Relaxed structures from a DFT study of interstitial Be at the threading screw (c-type) dislocation in AlN (P63mc)

They can include metastable forms and reference structures, such as a clean host or a free molecule. Learned potentials proposed many of the starting structures, and made any amorphous part.

The defect in the dipole's cell (Al336BeN336, charge +2), relaxed in r2SCAN:
673
Lattice="17.0646 -18.8737 2.4891 20.2065 18.8737 -2.4891 0 0 9.9566" pbc="T T T"
N 26.648 11.688 -1.415
N 17.384 11.669 -1.32
N 15.847 14.326 -1.283
N 20.467 11.69 -1.197
N 23.558 11.697 -1.232
N 18.919 14.399 -1.074
Al 14.231 9.879 -1.024
N 22.014 14.403 -1.035
Al 26.671 9.891 -0.871
Al 15.8 7.217 -0.83
Al 25.105 7.206 -0.751
Al 17.357 9.871 -0.763
Al 15.805 12.521 -0.811
N 20.455 17.104 -0.768
Al 18.9 7.184 -0.654
Al 20.458 9.881 -0.652
Al 23.561 9.893 -0.69
Al 25.125 12.584 -0.671
Al 17.343 4.501 -0.569
Al 22.004 7.19 -0.629
Al 18.912 12.57 -0.608
Al 22.017 12.582 -0.565
Al 20.446 4.495 -0.482
Al 23.555 4.498 -0.538
Al 17.358 15.247 -0.472
Al 20.469 15.27 -0.366
N 34.329 1.794 -0.193
N 4.91 4.511 -0.105
Al 1.803 0.886 0.109
Al 4.901 0.888 0.097
N 7.978 4.623 0.092
Al 14.111 -0.922 0.187
Al 26.499 -0.929 0.224
Al 7.942 0.933 0.248
Al 35.956 0.875 0.177
N 31.047 1.734 0.246
N 9.334 2.083 0.17
N 32.818 4.488 0.266
Al 32.782 0.869 0.364
N 9.598 7.217 0.393
Al 15.764 -3.58 0.483
Al 25.06 -3.603 0.484
Al 6.455 3.602 0.481
N 11.158 9.907 0.535
N 11.067 -4.5 0.599
N 11.159 4.511 0.58
N 29.782 -4.508 0.685
Al 29.618 -1.526 0.701
Al 11.063 1.505 0.668
N 29.709 4.521 0.702
Al 12.665 -3.524 0.82
Al 7.979 6.356 0.801
N 12.709 7.212 0.752
Al 26.588 -6.36 0.875
Al 28.053 -3.825 0.903
Al 9.448 3.779 0.877
N 28.187 7.202 0.887
N 14.259 9.905 0.878
N 12.873 1.965 1.027
Al 31.294 3.574 0.972
N 26.634 9.884 1.028
N 7.982 -4.48 1.057
N 26.597 4.527 1.118
N 14.28 4.557 1.086
N 15.816 7.212 1.07
N 25.073 7.204 1.145
N 17.366 9.891 1.135
N 15.82 12.581 1.084
Al 11.134 -6.279 1.181
N 31.407 -1.938 1.209
N 9.566 -1.728 1.224
N 28.142 1.856 1.22
Al 11.117 6.308 1.159
N 18.901 7.179 1.245
N 20.453 9.892 1.248
N 23.54 9.902 1.21
N 25.094 12.601 1.231
Al 9.575 -8.981 1.326
Al 29.74 -6.313 1.275
N 17.343 4.473 1.331
Al 29.779 6.314 1.299
N 21.991 7.186 1.272
Al 12.671 8.998 1.313
N 18.914 12.599 1.29
N 22.002 12.603 1.335
N 4.907 -4.471 1.353
N 20.439 4.472 1.419
N 23.532 4.483 1.363
N 17.369 15.296 1.422
Al 9.569 -3.609 1.511
N 6.433 -1.769 1.532
N 25.067 1.79 1.533
Al 12.702 3.684 1.549
Al 28.223 8.998 1.472
Al 14.224 11.682 1.48
N 20.46 15.301 1.532
Al 8.021 -6.292 1.554
N 15.767 1.748 1.565
Al 28.183 3.702 1.577
Al 14.234 6.343 1.567
Al 26.648 6.333 1.639
Al 15.788 9 1.62
Al 31.334 -3.691 1.661
N 3.354 -1.767 1.681
N 34.399 -1.765 1.689
Al 29.669 1.031 1.721
N 18.876 1.768 1.65
N 21.98 1.773 1.652
Al 25.103 8.997 1.719
Al 26.658 11.66 1.669
Al 17.333 6.292 1.804
Al 18.899 8.979 1.798
Al 22.004 8.988 1.833
Al 17.358 11.666 1.759
Al 23.562 11.687 1.847
Al 15.813 14.329 1.774
Al 6.476 -3.603 1.92
Al 15.768 3.605 1.902
Al 25.09 3.622 1.94
Al 20.443 6.289 1.902
Al 23.547 6.3 1.851
Al 20.46 11.677 1.88
N 17.295 -0.931 1.974
N 20.407 -0.924 1.955
N 23.484 -0.926 1.969
N 1.792 0.925 2.01
N 4.899 0.935 2.002
Al 18.915 14.363 2.004
Al 22.018 14.375 2.042
Al 3.37 -3.598 2.087
N 14.089 -0.977 2.107
N 26.44 -0.901 2.064
N 7.947 0.949 2.114
N 35.938 0.923 2.071
Al 18.878 3.598 2.059
Al 21.986 3.602 2.069
N 18.867 -3.613 2.242
Al 7.888 -0.879 2.223
Al 10.673 -0.704 2.204
N 29.301 -0.695 2.235
Al 14.133 0.946 2.175
Al 26.568 0.926 2.187
N 18.859 -14.379 2.345
N 21.98 -3.613 2.252
Al 32.782 -0.986 2.324
Al 4.902 -0.906 2.344
Al 17.31 0.908 2.319
Al 20.421 0.909 2.344
Al 23.52 0.914 2.318
N 32.744 0.934 2.269
Al 20.472 17.063 2.304
N 20.427 -6.297 2.425
N 15.75 -3.619 2.379
N 25.093 -3.611 2.393
Al 1.812 -0.908 2.396
Al 35.973 -0.916 2.412
N 10.979 1.013 2.436
N 6.471 3.629 2.387
N 15.729 -14.387 2.456
N 17.307 -11.694 2.525
N 20.421 -11.679 2.486
N 18.87 -8.993 2.516
N 21.979 -8.976 2.544
N 17.316 -6.303 2.484
N 23.544 -6.299 2.516
N 23.521 -11.64 2.6
N 15.762 -9.007 2.635
Al 18.854 -1.783 2.645
N 14.193 -11.687 2.712
N 25.101 -8.984 2.724
N 14.208 -6.34 2.688
N 12.636 -3.68 2.725
Al 15.734 -1.768 2.715
Al 21.945 -1.782 2.652
Al 3.356 1.786 2.686
N 9.552 3.708 2.736
N 8.025 6.338 2.701
N 26.649 -6.305 2.778
N 28.174 -3.664 2.765
Al 24.98 -1.776 2.756
Al 27.928 -1.835 2.778
Al 6.437 1.792 2.777
Al 34.405 1.756 2.848
Al 17.317 -15.295 2.9
Al 20.422 -15.292 2.865
N 12.644 -8.992 2.893
Al 20.419 -4.48 2.894
N 31.278 3.65 2.864
Al 18.875 -12.596 3.041
N 11.081 -11.677 3.016
Al 17.322 -4.481 2.955
Al 23.518 -4.484 2.97
Al 9.491 1.861 3.043
Al 4.908 4.491 2.97
Al 14.21 -15.301 3.098
Al 21.97 -12.583 3.079
Al 17.331 -9.9 3.148
Al 20.425 -9.886 3.104
Al 18.877 -7.186 3.062
Al 21.971 -7.176 3.083
N 11.086 -6.3 3.081
N 11.158 6.289 3.059
Al 15.773 -12.598 3.155
Al 23.513 -9.865 3.215
N 9.537 -8.986 3.224
Al 15.788 -7.205 3.191
N 29.784 -6.252 3.175
Al 14.24 -4.537 3.17
Al 7.976 4.532 3.223
N 29.742 6.306 3.201
N 12.709 8.986 3.212
Al 14.23 -9.89 3.335
Al 25.065 -7.191 3.264
Al 26.59 -4.505 3.256
Al 12.724 -1.957 3.31
Al 32.896 4.53 3.303
Al 12.67 -12.58 3.411
N 9.426 -3.718 3.38
N 12.669 3.53 3.446
N 28.195 8.995 3.372
N 14.263 11.693 3.377
Al 26.632 -9.871 3.465
Al 12.681 -7.197 3.479
N 7.96 -6.324 3.455
Al 31.428 1.931 3.454
N 28.112 3.729 3.454
N 14.249 6.279 3.461
N 26.615 6.336 3.538
Al 9.565 7.202 3.464
N 15.808 8.984 3.517
Al 11.126 -9.884 3.634
Al 28.184 -7.18 3.575
N 31.351 -3.546 3.568
N 25.085 8.999 3.618
Al 11.123 9.898 3.614
N 26.639 11.675 3.57
Al 11.102 -4.509 3.665
Al 11.074 4.504 3.677
N 17.348 6.27 3.703
N 18.911 8.973 3.697
N 22.002 8.983 3.734
N 17.377 11.676 3.654
N 23.555 11.701 3.747
N 15.843 14.377 3.659
Al 9.571 -7.2 3.841
Al 29.705 -4.477 3.764
N 6.432 -3.57 3.83
N 10.965 -1.364 3.798
Be 29.248 -0.348 3.777
N 29.646 1.238 3.778
N 15.786 3.564 3.792
N 25.081 3.584 3.848
Al 29.765 4.536 3.785
N 20.448 6.271 3.802
N 23.538 6.28 3.753
Al 12.662 7.194 3.841
N 20.465 11.688 3.78
N 18.925 14.39 3.905
N 22.019 14.404 3.943
N 3.345 -3.569 3.986
N 26.573 0.895 4.048
N 18.886 3.572 3.957
N 21.986 3.572 3.969
Al 28.216 7.217 3.958
Al 14.225 9.884 3.956
N 7.905 -0.859 4.071
N 14.125 0.867 4.089
Al 14.196 4.488 4.139
Al 15.775 7.188 4.147
Al 26.663 9.885 4.112
Al 7.973 -4.587 4.175
Al 9.29 -2.048 4.203
N 4.884 -0.872 4.243
N 32.842 -0.882 4.246
N 17.309 0.876 4.212
N 20.429 0.879 4.243
N 23.529 0.879 4.22
Al 12.455 1.765 4.243
Al 27.968 2.051 4.204
Al 26.61 4.597 4.226
Al 25.088 7.225 4.23
Al 17.346 9.869 4.212
Al 15.804 12.547 4.152
N 20.482 17.102 4.205
N 1.802 -0.876 4.294
N 35.976 -0.875 4.306
Al 18.887 7.181 4.322
Al 20.452 9.88 4.326
Al 23.555 9.899 4.29
Al 25.124 12.587 4.309
Al 4.91 -4.498 4.432
Al 17.312 4.491 4.406
Al 23.537 4.506 4.443
Al 21.994 7.193 4.351
Al 18.912 12.565 4.371
Al 22.016 12.583 4.414
N 18.894 -1.812 4.544
Al 20.432 4.494 4.496
Al 17.374 15.244 4.505
Al 31.446 -1.979 4.581
N 15.805 -1.825 4.61
N 22.013 -1.807 4.554
N 3.376 1.812 4.587
Al 15.706 1.802 4.585
Al 25.073 1.819 4.649
Al 20.478 15.268 4.61
Al 6.44 -1.802 4.67
N 25.163 -1.79 4.657
Al 34.438 -1.825 4.715
N 28.424 -1.565 4.657
N 6.515 1.815 4.678
Al 18.86 1.805 4.72
Al 21.977 1.807 4.731
N 34.436 1.811 4.746
N 17.305 -15.266 4.8
N 20.422 -15.26 4.765
N 20.446 -4.497 4.794
Al 3.36 -1.806 4.766
N 18.874 -12.58 4.941
N 17.332 -4.509 4.854
N 23.58 -4.489 4.873
N 9.696 1.865 4.899
N 4.935 4.502 4.873
N 14.185 -15.276 4.99
N 21.986 -12.564 4.981
N 17.327 -9.901 5.047
N 20.436 -9.881 5.005
N 18.885 -7.196 4.962
N 22.001 -7.18 4.985
Al 17.346 -0.883 5.046
Al 20.441 -0.883 5.035
N 15.756 -12.585 5.054
N 23.548 -9.862 5.114
N 15.787 -7.232 5.09
N 14.267 -4.616 5.065
N 26.729 -4.448 5.148
N 12.914 -2.075 5.143
Al 23.555 -0.871 5.064
Al 26.743 -0.845 5.099
Al 1.828 0.886 5.088
Al 4.939 0.886 5.086
N 8.056 4.523 5.113
Al 17.316 -17.092 5.208
N 14.208 -9.886 5.234
N 25.124 -7.176 5.16
Al 14.307 -0.926 5.214
Al 8.13 0.928 5.178
Al 36.008 0.88 5.151
N 32.899 4.591 5.201
N 12.648 -12.555 5.302
Al 18.888 -3.579 5.321
Al 21.993 -3.578 5.328
N 31.54 2.043 5.278
Al 18.875 -14.393 5.423
N 26.672 -9.872 5.363
N 12.65 -7.207 5.381
Al 15.792 -3.595 5.444
Al 32.965 0.921 5.394
N 9.611 7.203 5.362
Al 15.775 -14.397 5.533
N 11.094 -9.888 5.534
N 28.243 -7.177 5.471
Al 20.434 -6.276 5.504
Al 25.101 -3.563 5.482
Al 6.479 3.585 5.475
N 11.158 9.892 5.514
Al 17.333 -11.697 5.602
Al 20.426 -11.685 5.564
Al 18.883 -8.986 5.593
Al 21.976 -8.971 5.625
Al 17.34 -6.287 5.558
Al 23.537 -6.272 5.6
N 11.089 -4.502 5.564
Al 11.187 -1.494 5.647
N 11.178 4.507 5.571
Al 23.514 -11.662 5.687
Al 15.796 -9.003 5.715
N 9.54 -7.198 5.741
N 29.819 -4.45 5.66
N 29.755 4.491 5.692
N 12.706 7.196 5.738
Al 14.237 -11.676 5.786
Al 25.084 -8.975 5.801
Al 14.27 -6.346 5.782
Al 26.649 -6.27 5.843
Al 29.827 1.526 5.768
Al 9.579 3.534 5.798
Al 8.018 6.299 5.772
Al 12.801 -3.77 5.853
Al 28.224 -3.484 5.854
N 28.192 7.206 5.859
N 14.262 9.885 5.854
Al 12.682 -8.99 5.972
N 9.376 -1.955 6.015
N 28.036 1.961 6.032
Al 31.452 3.751 6.016
N 14.268 4.487 6.022
N 15.811 7.188 6.042
N 26.647 9.903 6.011
N 15.854 12.531 6.049
Al 11.13 -11.668 6.102
Al 11.133 -6.297 6.146
N 7.969 -4.546 6.079
N 26.607 4.556 6.127
Al 11.114 6.287 6.149
N 25.078 7.214 6.129
N 17.373 9.868 6.109
N 12.682 1.738 6.186
N 18.905 7.173 6.222
N 20.458 9.889 6.227
N 23.545 9.907 6.189
N 25.108 12.611 6.207
Al 9.577 -8.983 6.302
Al 29.734 -6.273 6.253
N 4.907 -4.466 6.331
N 17.345 4.474 6.309
N 23.546 4.47 6.343
Al 29.782 6.316 6.269
N 21.997 7.182 6.252
Al 12.673 8.984 6.29
N 18.923 12.59 6.272
N 22.011 12.605 6.314
N 31.387 -1.786 6.411
N 20.448 4.469 6.397
Al 14.241 11.66 6.447
N 17.389 15.286 6.41
Al 9.548 -3.673 6.537
N 15.816 1.775 6.489
Al 12.679 3.618 6.477
Al 14.229 6.297 6.52
Al 28.231 9.005 6.45
N 20.475 15.301 6.508
Al 8.015 -6.333 6.557
N 34.482 -1.786 6.616
N 6.483 -1.74 6.565
N 25.128 1.738 6.554
N 18.897 1.769 6.622
N 22.007 1.764 6.633
Al 28.175 3.693 6.587
Al 26.653 6.35 6.632
Al 15.789 8.98 6.592
Al 26.682 11.693 6.647
Al 31.33 -3.686 6.675
N 3.374 -1.764 6.667
Al 25.111 9.01 6.699
Al 17.375 11.636 6.737
Al 17.336 6.29 6.782
Al 23.556 6.295 6.829
Al 18.907 8.969 6.776
Al 22.011 8.987 6.811
Al 23.574 11.693 6.825
Al 15.87 14.251 6.775
Al 6.483 -3.598 6.899
N 20.453 -0.926 6.934
Al 15.776 3.608 6.879
Al 25.11 3.602 6.917
Al 20.448 6.285 6.88
Al 20.47 11.674 6.859
N 26.835 -1.017 7.043
N 17.347 -0.931 6.951
N 23.583 -0.935 6.956
N 1.816 0.926 6.989
N 4.942 0.936 6.981
Al 18.886 3.598 7.033
Al 21.997 3.596 7.049
Al 18.934 14.357 6.982
Al 22.033 14.377 7.021
N 17.324 -17.064 7.108
Al 3.376 -3.596 7.069
N 14.303 -0.939 7.078
N 35.975 0.923 7.057
N 8.152 0.983 7.099
N 18.887 -3.613 7.221
N 22.004 -3.616 7.226
Al 8.119 -0.939 7.17
Al 11.57 0.724 7.171
Al 14.359 0.888 7.186
Al 26.736 0.918 7.157
N 18.877 -14.377 7.324
N 15.776 -3.622 7.35
Al 4.942 -0.903 7.327
Al 30.305 -0.686 7.337
Al 17.349 0.91 7.292
Al 20.443 0.908 7.322
Al 23.557 0.906 7.305
N 32.907 0.91 7.26
Al 20.494 17.061 7.29
N 15.763 -14.372 7.432
N 20.437 -6.299 7.403
N 25.125 -3.627 7.372
N 11.275 -0.993 7.407
Al 1.835 -0.907 7.376
Al 33.06 -0.914 7.372
Al 36.027 -0.917 7.396
N 6.492 3.623 7.37
N 17.321 -11.687 7.503
N 20.434 -11.683 7.465
N 18.878 -8.993 7.494
N 21.989 -8.985 7.523
N 17.327 -6.304 7.459
N 23.553 -6.3 7.497
N 29.885 1.005 7.527
N 23.546 -11.671 7.583
N 15.773 -8.996 7.615
Al 18.891 -1.784 7.626
Al 21.995 -1.787 7.625
N 14.219 -11.654 7.686
N 25.106 -8.995 7.697
N 14.225 -6.326 7.682
N 26.666 -6.33 7.729
N 12.696 -3.695 7.712
Al 15.81 -1.785 7.736
Al 25.128 -1.782 7.687
Al 3.381 1.786 7.661
Al 6.508 1.774 7.711
N 9.608 3.688 7.704
N 8.036 6.343 7.664
Al 20.439 -15.292 7.842
N 28.246 -3.666 7.751
Al 17.338 -15.292 7.879
N 12.648 -8.983 7.872
Al 17.338 -4.485 7.929
Al 20.435 -4.481 7.872
Al 34.45 1.781 7.861
N 31.331 3.639 7.903
Al 18.885 -12.595 8.02
N 11.093 -11.667 8.004
Al 18.885 -7.186 8.04
N 11.091 -6.275 8.047
Al 23.535 -4.482 7.954
Al 12.756 -1.849 8.011
Al 4.919 4.482 7.951
Al 14.244 -15.277 8.052
Al 15.786 -12.585 8.131
Al 21.982 -12.592 8.06
Al 17.338 -9.895 8.127
Al 20.431 -9.889 8.083
Al 21.979 -7.182 8.062
N 11.162 6.306 8.05
Al 23.525 -9.885 8.19
N 9.542 -8.969 8.203
Al 15.8 -7.199 8.178
Al 25.075 -7.201 8.23
N 29.786 -6.293 8.154
Al 14.271 -4.521 8.197
Al 26.621 -4.536 8.188
Al 31.336 1.82 8.233
Al 8.004 4.542 8.152
N 29.739 6.284 8.166
N 12.713 8.99 8.189
Al 14.241 -9.871 8.316
Al 28.149 -1.956 8.34
Al 9.519 1.965 8.292
N 12.821 3.727 8.347
Al 32.921 4.513 8.332
N 28.198 8.986 8.349
N 14.27 11.676 8.349
Al 12.71 -12.53 8.393
Al 26.633 -9.887 8.44
N 9.58 -3.516 8.435
N 14.289 6.332 8.421
Al 9.566 7.2 8.447
Al 12.685 -7.186 8.453
N 8.001 -6.267 8.452
N 31.458 -3.749 8.518
N 28.188 3.562 8.484
N 26.642 6.293 8.527
N 15.822 8.996 8.493
Al 11.129 -9.872 8.616
Al 28.184 -7.197 8.556
Al 11.145 4.515 8.636
N 25.096 8.99 8.596
Al 11.121 9.882 8.592
Al 11.176 -4.491 8.662
N 17.362 6.278 8.684
N 23.549 6.272 8.728
N 18.919 8.973 8.677
N 22.008 8.981 8.711
Al 9.588 -7.181 8.832
Al 29.771 -4.531 8.753
N 6.464 -3.555 8.79
N 11.279 1.378 8.77
N 15.817 3.577 8.789
N 25.096 3.562 8.812
Al 29.79 4.517 8.769
N 20.457 6.271 8.78
Al 12.678 7.205 8.808
N 29.917 -1.405 8.867
N 18.905 3.572 8.933
N 22 3.57 8.947
Al 28.225 7.205 8.944
N 3.365 -3.568 8.967
N 14.338 0.869 9.034
Al 8.056 -4.478 9.132
N 8.127 -0.858 9.085
N 26.696 0.829 9.074
Al 14.278 4.593 9.138
Al 9.801 -1.755 9.24
N 4.94 -0.87 9.219
N 32.97 -0.901 9.216
N 17.362 0.876 9.192
N 20.448 0.877 9.221
N 23.552 0.871 9.199
Al 12.957 2.057 9.171
Al 26.65 4.526 9.19
Al 31.592 -2.086 9.342
N 1.822 -0.878 9.274
N 36 -0.883 9.295
Al 28.234 1.854 9.276
Al 4.942 -4.487 9.407
N 18.857 -1.812 9.526
N 21.963 -1.818 9.521
Al 6.548 -1.795 9.584
N 15.722 -1.81 9.637
N 25.037 -1.84 9.573
N 3.345 1.813 9.561
N 6.438 1.831 9.607
Al 15.81 1.808 9.625
Al 25.12 1.808 9.594
N 20.434 -15.26 9.742
Al 3.396 -1.803 9.737
Al 18.893 1.807 9.706
Al 21.996 1.807 9.709
N 17.317 -15.265 9.779
N 17.303 -4.502 9.832
N 20.423 -4.501 9.772
Al 34.48 -1.838 9.753
N 18.874 -12.578 9.92
N 18.87 -7.194 9.942
N 23.534 -4.511 9.854
N 12.538 -1.856 9.869
N 14.202 -15.269 9.957
N 15.758 -12.58 10.032
N 21.987 -12.574 9.96
N 17.318 -9.892 10.027
N 20.429 -9.885 9.983
N 21.982 -7.19 9.961
Al 17.302 -0.881 10.036
Al 20.41 -0.886 10.011
Al 23.492 -0.889 10.023
N 23.535 -9.879 10.087
N 15.76 -7.203 10.075
N 25.083 -7.231 10.13
N 26.593 -4.634 10.081
N 14.185 -4.517 10.088
Al 17.337 -17.09 10.19
N 14.203 -9.884 10.215
N 27.902 -2.109 10.174
N 12.655 -12.571 10.295
N 26.666 -9.881 10.343
Al 18.866 -3.579 10.299
Al 21.966 -3.583 10.307
Al 18.883 -14.393 10.401
N 12.635 -7.198 10.351
Al 15.782 -14.391 10.508
Al 20.427 -11.688 10.541
N 11.091 -9.89 10.513
N 28.224 -7.2 10.461
Al 17.325 -6.279 10.541
Al 20.421 -6.278 10.481
Al 17.331 -11.692 10.581
Al 18.877 -8.984 10.572
Al 21.969 -8.979 10.6
Al 23.518 -6.291 10.571
Al 23.516 -11.672 10.656
Al 15.784 -8.987 10.695
N 9.543 -7.191 10.728
Al 14.239 -11.676 10.771
Al 25.066 -9.004 10.779
Al 14.227 -6.292 10.754
Al 12.678 -8.981 10.95
Al 11.127 -11.675 11.075
N 17.286 -17.068 12.09
